## rhombohedral CoI3 (#148), under an applied pressure of 3 GPa
vdW-DF-cx results
remark: without LO-TO splitting
highest phonon wavenumber at q = 0 (without LO–TO splitting): 250 1/cm

## tetragonal BaSr2MgO (#123)
hybrid DFT (HSE06) results
remark: without LO-TO splitting
highest phonon wavenumber at q = 0 (without LO–TO splitting): 200 1/cm

## CuAlTe2 (I-42d), -0.8% biaxial strain in the (001) plane
DFT (r2SCAN) results
remark: without LO-TO splitting
highest phonon wavenumber at q = 0 (without LO–TO splitting): 324 1/cm

## rhombohedral GeSbS3 (#148), lattice fixed to that of GeSbSe3
rVV10 results
remark: without LO-TO splitting
highest phonon wavenumber at q = 0 (without LO–TO splitting): 344 1/cm

## NiAu (P4/nmm), at 4 GPa
DFT (r2SCAN) results
remark: without LO-TO splitting
highest phonon wavenumber at q = 0 (without LO–TO splitting): 255 1/cm

## tetragonal AlBP2 (#115), under an applied pressure of 4 GPa
DFT (r2SCAN) results
remark: without LO-TO splitting
highest phonon wavenumber at q = 0 (without LO–TO splitting): 693 1/cm

## Ni2Ge (P63/mmc), +1% biaxial strain in the (0001) plane
hybrid DFT (HSE06) results
remark: without LO-TO splitting
highest phonon wavenumber at q = 0 (without LO–TO splitting): 282 1/cm

## tetragonal BiGaO2S (#99)
BEEF-vdW results
remark: without LO-TO splitting
highest phonon wavenumber at q = 0 (without LO–TO splitting): 477 1/cm

## trigonal SrSi2 (strontium disilicide) (#164)
DFT (PBEsol) results
remark: without LO-TO splitting
highest phonon wavenumber at q = 0 (without LO–TO splitting): 417 1/cm

## chalcopyrite cadmium silicon diarsenide
hybrid DFT (HSE06) results
remark: without LO-TO splitting
highest phonon wavenumber at q = 0 (without LO–TO splitting): 395 1/cm

## monoclinic RuBiSe (#14)
PET-OMAD-S (machine-learned potential) results
remark: without LO-TO splitting
highest phonon wavenumber at q = 0 (without LO–TO splitting): 275 1/cm

## tetragonal HfIr (#123), lattice fixed to that of NbIr
DFT (r2SCAN) results
remark: without LO-TO splitting
highest phonon wavenumber at q = 0 (without LO–TO splitting): 162 1/cm

## Sc2TiS4 (Cmmm)
hybrid DFT (HSE06) results
remark: without LO-TO splitting
highest phonon wavenumber at q = 0 (without LO–TO splitting): 378 1/cm

## orthorhombic Ti3W5 (#25)
PET-OMAD-S (machine-learned potential) results
remark: without LO-TO splitting
highest phonon wavenumber at q = 0 (without LO–TO splitting): 343 1/cm

## NaLiBe2Sb2 (P-3m1), +2.4% uniaxial strain along [11-20]
PET-OMAD-S (machine-learned potential) results
remark: without LO-TO splitting
highest phonon wavenumber at q = 0 (without LO–TO splitting): 460 1/cm

## rhombohedral Mg2AlBiO6 (#146)
DFT (r2SCAN) results
remark: without LO-TO splitting
highest phonon wavenumber at q = 0 (without LO–TO splitting): 660 1/cm

## rhombohedral Mo2N (dimolybdenum nitride) (#166)
MACE-MPA-0 (machine-learned potential) results
remark: without LO-TO splitting
highest phonon wavenumber at q = 0 (without LO–TO splitting): 497 1/cm

## monoclinic Ta2CuPdAl2 (#12)
DFT (PBEsol) results
remark: without LO-TO splitting
highest phonon wavenumber at q = 0 (without LO–TO splitting): 498 1/cm

## hexagonal Mo4AlC2As (#187)
MACE-MPA-0 (machine-learned potential) results
remark: without LO-TO splitting
highest phonon wavenumber at q = 0 (without LO–TO splitting): 387 1/cm

## 2H-aluminum monophosphide, under an applied pressure of 3 GPa
DFT (PBEsol) results
remark: without LO-TO splitting
highest phonon wavenumber at q = 0 (without LO–TO splitting): 451 1/cm

## ZrTiGeS6 (P3m1)
rVV10 results
remark: without LO-TO splitting
highest phonon wavenumber at q = 0 (without LO–TO splitting): 364 1/cm

## monoclinic ordered InSn0.5Ge0.5Se2 (#10)
DFT (PBEsol) results
remark: without LO-TO splitting
highest phonon wavenumber at q = 0 (without LO–TO splitting): 150 1/cm

## Ni3CuN (Pm-3m)
HSE12 results
remark: without LO-TO splitting
highest phonon wavenumber at q = 0 (without LO–TO splitting): 330 1/cm

## trigonal TaCrSiC3 (#156)
DFT (PBEsol) results
remark: without LO-TO splitting
highest phonon wavenumber at q = 0 (without LO–TO splitting): 744 1/cm

## trigonal ordered InP0.75As0.25 (#156)
PBEsol+D3(BJ) results
remark: without LO-TO splitting
highest phonon wavenumber at q = 0 (without LO–TO splitting): 337 1/cm

## monoclinic ordered In0.75Ga0.25Se0.25S0.75 (#6), -2% isotropic strain within the (001) plane
hybrid DFT (HSE06) results
remark: without LO-TO splitting
highest phonon wavenumber at q = 0 (without LO–TO splitting): 352 1/cm

## rhombohedral Al3B2P3As2 (#160), +1.5% isotropic strain within the (0001) plane
MACE-MPA-0 (machine-learned potential) results
remark: without LO-TO splitting
highest phonon wavenumber at q = 0 (without LO–TO splitting): 561 1/cm

## hexagonal ScAl2 (#191)
HSE03 results
remark: without LO-TO splitting
highest phonon wavenumber at q = 0 (without LO–TO splitting): 369 1/cm

## SrMgCu2 (R3m)
SevenNet-l3i5 (machine-learned potential) results
remark: without LO-TO splitting
highest phonon wavenumber at q = 0 (without LO–TO splitting): 228 1/cm

## orthorhombic PtNiGeSi (#25), under an applied pressure of 2.5 GPa
DFT (PBEsol) results
remark: without LO-TO splitting
highest phonon wavenumber at q = 0 (without LO–TO splitting): 395 1/cm

## PbBiO2F (P21/m), +0.75% uniaxial strain along [001]
DFT (PBEsol) results
remark: without LO-TO splitting
highest phonon wavenumber at q = 0 (without LO–TO splitting): 467 1/cm

## monoclinic ordered Ti3Mo0.5W0.5Ge2 (#12)
DFT (PBEsol) results
remark: without LO-TO splitting
highest phonon wavenumber at q = 0 (without LO–TO splitting): 331 1/cm